{"compound": "tetragonal CeHfO4", "space_group": "P4/mmm, #123", "method": "HSE03", "remark": "doubtful: it includes the strain energy of another functional's geometry", "energy of mixing from CeO2 and HfO2 in the Fm-3m structure [meV/atom]": 61.49}